DFT results

Within DFT (r2SCAN), Pb3SSe2 [P-3m1] (remark: doubtful) is found to have a hole mass (harmonic mean over directions) of 0.140 m_e.

tetragonal Na2AlBO4 [I-4] was studied in hybrid DFT (HSE06), where its theoretical smallest direct gap equals 6.739 eV.